Computed values

tetragonal Zr3GeO8 in I-42m, #121
functional: SG4
computed widest gap near the Fermi level: 4.069 eV
computed gap between filled and empty levels: 4.069 eV